Pd$_{2}$InSi (palladium indium silicide) (Pmmn, No. 59)
functional: r²SCAN
3p orbital population per Si atom (occupied states): 2.6
band center ε_3p − E$_{F}$ of occupied Si states: -4.29 eV

intermetallic Li$_{3}$Au$_{4}$Al (I4/mmm, No. 139)
functional: r²SCAN
theoretical band gap: 0.00 eV

TiNb$_{2}$S$_{4}$ (titanium niobium sulfide) (C2/m, No. 12)
functional: HSE06
highest Ti on-site moment magnitude within atom-centered spheres: 0.79 μB

KSrScCl6 (P-31c)
functional: r²SCAN+rVV10
K-site V$_{zz}$: 0.34 ×10²¹ V/m²
K-site field-gradient asymmetry parameter: 0.00
absolute value of the nuclear quadrupole coupling constant of potassium: 0.494 MHz
highest zero-field quadrupole resonance frequency of the K nuclei: 0.247 MHz
Sr-site V$_{zz}$: 3.34 ×10²¹ V/m²
Sr-site field-gradient asymmetry parameter: 0.00

inverse Heusler CoFe$_{2}$Ga
functional: r²SCAN
wavelength of the reflectance dip: 480 nm
reflectivity at the dip: 52 %

Er$_{3}$Pd$_{8}$Sb$_{4}$ (erbium palladium antimonide) (Fm$\bar{3}$m, No. 225)
functional: r²SCAN
5p orbital population per Sb atom (occupied states): 3.6
band center ε_5p − E$_{F}$ of occupied Sb states: -3.88 eV

FrMnF$_{4}$ (francium manganese fluoride) (P4/n, No. 85)
functional: r²SCAN+U
energy above the ground-state hull: 0.0 meV/atom
density: 5.63 g/cc
heat of formation with spin-orbit effects included: -2.945 eV/atom

intermetallic La$_{8}$Ru$_{2}$Zn (C2/m, No. 12)
functional: r²SCAN
absolute value of the nuclear quadrupole coupling constant of zinc: 32.2 MHz
highest zero-field quadrupole resonance frequency of the Zn nuclei: 9.10 MHz

C$_{5}$H$_{9}$BCl$_{3}$CuNO$_{3}$ (Cc, No. 9)
functional: r²SCAN+rVV10
2p orbital population per B atom (occupied states): 1.3
centre of gravity of the occupied B 2p states with respect to the top of the valence band: -5.45 eV
2p orbital population per C atom (occupied states): 2.8
centre of gravity of the occupied C 2p states with respect to the top of the valence band: -5.54 eV
2p orbital population per O atom (occupied states): 5.0
centre of gravity of the occupied O 2p states with respect to the top of the valence band: -4.96 eV

Sr$_{2}$Rh$_{3}$AgSb$_{4}$ (strontium rhodium silver antimonide) (P$\bar{4}$m2, No. 115)
functional: r²SCAN
imaginary dielectric function ε$_{2}$ (interband only) at 0.5 eV: 61
imaginary dielectric function ε$_{2}$ (interband only) at 0.75 eV: 38
imaginary dielectric function ε$_{2}$ (interband only) at 1 eV: 25
imaginary dielectric function ε$_{2}$ (interband only) at 1.25 eV: 19
imaginary dielectric function ε$_{2}$ (interband only) at 1.5 eV: 13
imaginary dielectric function ε$_{2}$ (interband only) at 2 eV: 7.5

BaCuH3 (Cmc21)
functional: r²SCAN shifted to the HSE06 gap
long-wavelength index of refraction: 2.30
optical dielectric constant: 5.31
refractive index at 589 nm: 2.54
optical anisotropy Δn in the long-wavelength limit: 0.027
birefringence Δn at 589 nm: 0.039
photon energy at which the direct absorption coefficient reaches 1 μm⁻¹: 2.73 eV

CaMg3 (P63/mmc)
functional: r²SCAN
bulk elastic modulus: 31 GPa